Simulation summary

ωB97X-D3(BJ) run on gaseous Ta(NtBu)(OH)3, name: (tert-butylimido)trihydroxotantalum finished: net atomic charge of tantalum in the Hirshfeld scheme = 0.80 e, Hirshfeld charge on the NtBu ligand = -0.28 e, net charge of each hydroxo group from Hirshfeld population analysis = -0.17 e